Computed values

[RPBE] a single Cr adatom at an A step (with a square microfacet) of Ag(111) (remark: the same calculation in r2SCAN+rVV10 missed its lab check on metal adatoms): adatom adsorption energy at the lower step edge, referenced to the isolated atom (negative if bound) = -1.965 eV
[PBEsol] one Hf adatom at the triangular-microfaceted B step of the Cu(111) surface (remark: the same calculation in r2SCAN+rVV10 missed its lab check on metal adatoms; the adatom is metastable, as it's lower once it enters or rearranges the surface): adatom adsorption energy at the lower step edge, referenced to the isolated atom (negative if bound) = -6.175 eV
[PBEsol] one Mn adatom at the triangular-microfaceted B step of the Pd(111) surface (remark: the same calculation in r2SCAN+rVV10 missed its lab check on metal adatoms; the program warned about an electronic state): adatom adsorption energy at the lower step edge, referenced to the isolated atom (negative if bound) = -4.806 eV
[PBEsol] a single Rh adatom at a close-packed step of Pt(100) (remark: the same calculation in r2SCAN+rVV10 missed its lab check on metal adatoms; functionals disagree on its spin): adatom adsorption energy at the lower step edge, referenced to the isolated atom (negative if bound) = -5.953 eV
[r²SCAN+rVV10] one Ni adatom at the triangular-microfaceted B step of the Co(0001) surface (remark: this method missed its lab check on metal adatoms): adatom adsorption energy at the lower step edge, referenced to the isolated atom (negative if bound) = -4.500 eV
[RPBE] single Ni adatom at a close-packed step on vicinal W(110) (remark: the same calculation in r2SCAN+rVV10 missed its lab check on metal adatoms): adatom adsorption energy at the lower step edge, referenced to the isolated atom (negative if bound) = -4.637 eV
[r²SCAN+rVV10] one Co adatom at the triangular-microfaceted B step of the Os(0001) surface (remark: this method missed its lab check on metal adatoms): adatom adsorption energy at the lower step edge, referenced to the isolated atom (negative if bound) = -4.850 eV
[r²SCAN+rVV10] single Zn adatom at a close-packed step on vicinal Al(100) (remark: this method missed its lab check on metal adatoms): adatom adsorption energy at the lower step edge, referenced to the isolated atom (negative if bound) = -1.555 eV